HISS run on Si vacancy with added H near the interface of pseudomorphic Si0.75Ge0.25 on Si(001), 3.4 Å deep in Si, measured from interface 1 (remark: one site in one model; one charge is only metastable; the same calculation in HSE06 missed its lab check) finished: transition level above valence band of Si0.75Ge0.25 (+1/0) = -0.01 eV, transition level above valence band of Si0.75Ge0.25 (-1/-2) = 1.13 eV